Computed values

Task: estimate the transition-state theory on r²SCAN+rVV10 result for the reaction Si-CH3 + CH3OH → Si-OCH3 + CH4 of one molecule with one Si-CH3 bond in hydrogenated a-SiC containing 42 atom % H (Si$_{40}$C$_{44}$H$_{60}$ supercell) (attack at Si in 4-fold C coordination, breaking a typical 1.88 Å bond to C, which has 3 H and 1 Si nearest neighbors and bond angles of 106°, 108° and 120° with that bond) (remark: not checked against measurements; the glass is a bond-switching model; no tunnelling or back reaction).
Answer: pre-exponential factor including the ZPE term at 25 °C (log10 of the value in s⁻¹) 15.4, lg k at 400 °C (rate constant k in s⁻¹, reactant molecule already beside the bond) -0.3, decadic logarithm of the rate in s⁻¹, normalised per bond, with the dissolved molecules in equilibrium with 1 bar of gas at 400 °C -13.3, pre-exponential factor including the ZPE term at 400 °C (log10 of the value in s⁻¹) 14.2, lg k at 900 °C (rate constant k in s⁻¹, reactant molecule already beside the bond) 5.5 and decadic logarithm of the rate in s⁻¹, normalised per bond, with the dissolved molecules in equilibrium with 1 bar of gas at 900 °C -5.9

Task: estimate the HSE06 ΔSCF on r²SCAN+rVV10 geometries result for a surface Y atom (bonded to 5 O, and to O of the adsorbate; 1.5 Å below the adsorbate-free surface's top heavy atom; one of 2 alike) beside reacted hexafluoroacetylacetone (enol) (split into C5HF6O2 (on Y) and H (on O)) on hydroxylated bixbyite Y$_2$O$_3$(111) substrate with 3.1 × 10¹⁴ bridging OH groups/cm² (adsorbed at an areal density of 0.52/nm²) (remark: its lab check passed, but had no case like this; other products may be lower; less sure for a transition metal in a compound).
Answer: Y 3d5/2 binding energy shift relative to the substrate peak 0.34 eV